RbSrMnBr5 [C2/c]
functional: r2SCAN+U+rVV10
energy separation between the spin-up and spin-down valence band maxima: 0.36 eV
onset of opposite-spin states above the bottom of the conduction band: 0.33 eV

Na2SrMnCl6 [R3]
functional: r2SCAN+U+rVV10 shifted to the HSE06 gap
optical absorption edge at 1 μm⁻¹ (direct transitions only): 6.54 eV
calculated blueshift of the absorption onset from the bandgap: 0.84 eV
optical absorption edge at 10 μm⁻¹ (direct transitions only): 6.67 eV
direct-transition absorption coefficient α(589 nm): 0.00 per μm
ideal solar conversion efficiency of a 0.5 micron thick PV cell without phonon-assisted absorption: 0.0 %